Simulation summary

CsRbNaBP2 (C2/m) was studied in r²SCAN+rVV10, where its hole effective mass along the b axis equals 1.2 m_e, its hole effective mass at 7° from [101] equals 3.4 m_e and its hole effective mass at 8° from [10−1] equals 15 m_e.